Crystal  Space group  System  Functional  Remark  Result
Zr2Cd3  I4/mmm  -  r2SCAN  -  calculated band gap 0.00 eV
Li15MnPO7  P1  -  r2SCAN  -  E_f -1.67 eV/atom
LiCuCdSiSe4  Pc  -  HSE06  -  calculated direct gap Eg^dir 2.44 eV; calculated Eg (with SOC) 2.39 eV
LuGaZrSn4O13  C2/m  (101) surface plane  r2SCAN  -  surface energy γ 1.19 J/m²
Sr3Rh2O9  R-3c  -  r2SCAN  -  E_f -1.76 eV/atom
NaGdZn6Ni8(CN)32  I-4  -  r2SCAN  the magnetic order is undecided  magnetization M 0.09 μB/atom
Pd2VO6  P4_2/mnm  -  r2SCAN  -  mass density 6.42 g/cm3; E_hull (compound itself excluded from the hull) 47 meV atom⁻¹; E_coh per atom 4.53 eV/atom
Pb15GdPS15  I4mm  -  r2SCAN+rVV10  -  E_f -0.75 eV/atom
CaY6TcSi8O28  P1  -  HSE06  -  calculated band gap 3.72 eV
InAlAs2  Pna21  -  r2SCAN  -  calculated band gap 1.33 eV
La4Si4O13  P-1  neutral silicon vacancy defect (VSi)  r2SCAN  -  change in net magnetic moment per vacancy 0.00 μB
Zr2AgH3  P-3m1  -  r2SCAN  -  modulus of rigidity 22 GPa; modulus of elasticity 62 GPa
dolomite CaMg(CO3)2  R-3  -  r2SCAN+U  -  magnetization M 0.00 μB/atom
Mn2FePt5  P4/mmm  (113) surface plane  r2SCAN  -  surface energy γ 1.93 J/m²
Mg3Se2S  Immm  -  the study of doping limits (r2SCAN+rVV10, against HSE06's band edges)  -  p-type Fermi-level pinning energy above the valence-band maximum -0.10 eV; CBM energy minus n-type Fermi-level pinning energy -0.16 eV; higher of the two doping limits, each measured into the gap from its band edge -0.10 eV
Ag16FeAl7B8O32  P1  -  r2SCAN  -  modulus of rigidity 45 GPa; modulus of elasticity 122 GPa
ordered Mg0.25Cd0.5Zn0.25Se  I-4  -  r2SCAN  -  bulk elastic modulus 54 GPa
Na2CuN  P-3m1  -  HSE06  -  calculated direct gap Eg^dir 1.15 eV
CaZn2P2  P-3m1  -  r2SCAN  -  modulus of rigidity 50 GPa; modulus of elasticity 123 GPa
ordered ZnIn0.5Ga0.5AlSnN4  Pc  -  r2SCAN  -  electronic contribution to the dielectric constant from r2SCAN 5.84
Cu2CoSiS4  I-42m  -  HSE06  -  calculated band gap 1.95 eV
Bi5Ru2O12  C2/m  -  r2SCAN  -  elongation of the crystal's equilibrium form 1.14; mean surface energy of the equilibrium morphology 0.48 J/m²
Ba2HfTaO6  Fm-3m  -  r2SCAN  -  bulk elastic modulus 183 GPa
Pt2AuSn2Te2  P-3m1  -  r2SCAN  -  E_f -0.40 eV/atom